DFT results

Q: What does rVV10 give for a 2D form of W3Mo2S7Se3 (Cm, No. 8) (1 layer)?
A: The electron effective mass m* is 0.46 m_e.

Q: What does r2SCAN meta-GGA give for a neutral Sc interstitial (Sc_i) in LaY2ScP4 (P2/m, No. 10) (32-atom cell)?
A: The density of states within about 0.4 eV of the Fermi energy is 0.246 states/eV per atom.

Q: What does r2SCAN meta-GGA give for a substitutional vanadium impurity at the Zn site in wurtzite ZnS (P6_3mc, No. 186) (1 in 24) (remark: doubtful: the run may have ended in a false, metastable or unconverged electronic or spin state)?
A: The substitutional energy is 0.94 eV.

Task: estimate the HISS result for Sb3AsS6 (Pmc21).
Answer: calculated lowest direct band-gap energy E_dir 1.767 eV

Q: What does AM05 give for a neutral missing vanadium atom (Va_V) (site 1 of 4) in V6WGe (Amm2, No. 38) (32-atom cell, from the pure elements) (remark: doubtful: it includes the strain energy of another functional's geometry)?
A: The defect formation enthalpy ΔH_f is 2.93 eV.

Q: What does r2SCAN meta-GGA give for a neutral missing Ni atom (v_Ni) (next to 8 Al, 5 Ni and 1 Ru) in RuCo2Ni3Al6 (Pmm2, No. 25) (24-atom cell) (remark: doubtful)?
A: The total magnetic moment per cell is 2.281 μB and the largest local magnetic moment (spin contribution) is 0.895 μB.

Task: estimate the M08-SO result for Ba2Al3GaO8 (P3, No. 143).
Answer: calculated band gap E_g 7.32 eV

Task: estimate the DFT (PBEsol) result for a neutral missing Pt atom (v_Pt) (site 1 of 3) in Sr2Pt4Zn3Ga (P-4m2, No. 115) (30-atom cell).
Answer: density of states within about 0.4 eV of the Fermi energy 0.365 states/eV per atom

Q: What does DFT (PBEsol) give for a neutral Ni-on-Zn antisite in RhNiZn2 (P4/mmm) (32-atom cell)?
A: The density of states within about 0.4 eV of the Fermi energy is 0.598 states/eV per atom, the spin polarization ratio near the Fermi energy is -6.57 %, the total magnetic moment per cell is 0.648 μB and the largest local magnetic moment (spin contribution) is 0.319 μB.

Q: What does r2SCAN meta-GGA give for neutral antisite Pd on the Sc sublattice (Pd_Sc) (11-fold site) in Sc5Pd2As (Fmmm, No. 69) (32-atom cell, from the pure elements)?
A: The defect formation enthalpy ΔH_f is 0.20 eV.

Q: What does r2SCAN meta-GGA give for a neutral missing Au atom (v_Au) (next to 6 Au, 2 Ga and 4 Y) in Y3Au7Ga4 (P-1, No. 2) (28-atom cell) (remark: doubtful: a label or description may not fit the structure that was computed)?
A: The density of states within about 0.4 eV of the Fermi energy is 0.434 states/eV per atom.

Task: estimate the vdW-DF3-opt2 result for Zr2TiN (010) (Immm, No. 71) (8.1 Å film) (remark: doubtful: it includes the strain energy of another functional's geometry).
Answer: surface energy 2.05 J m⁻²

Q: What does HSE06 hybrid DFT give for Cs2Pb2STe2 (C2/m, No. 12)?
A: The lattice parameter along the a axis is 15.74 Å, the cell parameter along the b axis is 5.327 Å, the unit-cell edge length c is 8.802 Å, the ρ is 5.066 g/cc, the mean nearest-neighbour (NN) spacing is 3.072 Å and the lattice angle β of the conventional cell is 120.7 degrees.

Task: estimate the r2SCAN meta-GGA result for a substitutional Bi impurity at the Mn site (Bi_Mn) in MnAl (P4/mmm, No. 123) (12.5% Bi).
Answer: density of states within about 0.4 eV of the Fermi energy 0.490 states/eV per atom, spin polarization ratio near the Fermi energy -23.17 %, total magnetic moment per cell 19.25 μB and largest local magnetic moment (spin contribution) 3.056 μB

Q: What does vdW-DF3-opt2 give for CuBi3O6 (110) (P2/m, No. 10) (9.5 Å film)?
A: The valence band maximum below the vacuum level is 5.50 eV.

Q: What does PET-OMat-S (machine-learned potential) give for InGa3As2Sb2 (P-4m2, No. 115)?
A: The V/N is 28.3 Å^3/atom.